When the etch step *MoF2 + *F → MoF3(g) (the Mo is an adatom, and takes F from the terrace) on (110) surface of molybdenum carrying 0.9 F per nm² on the terrace (in-plane supercell area: 1.12 nm2) is calculated with RPBE//r²SCAN+rVV10 (remark: not checked against measurements; a structure isn't fully relaxed; its electronic state is in doubt), the reaction energy (to the adsorbed products, before desorption) is 0.74 eV.